* reduced-density amorphous InGaZnO₄ (ρ = 4.75 g cm⁻³), Ga atom (bonded to 4 O at 1.82 to 1.88 Å) (the higher in coupling of 2 such), defect-free, quenched sample 7: LAK on r2SCAN geometries (remark: such values missed their lab check; a learned potential made the glass) ⁷¹Ga quadrupolar coupling constant C_Q 13.9 MHz